{"formula": "CuPt-ordered In2PAs", "case": "-0.5% uniaxial strain along [0001]", "xc": "PET-OMAD-S (machine-learned potential)", "remark": "without LO-TO splitting", "highest-frequency Γ mode without LO–TO splitting [cm^-1]": 307}